DFT results

YWF₆ (Fm3̄m, cubic); PET-MAD-S 1.6 (machine-learned potential); cell volume per atom 18.8 A^3/atom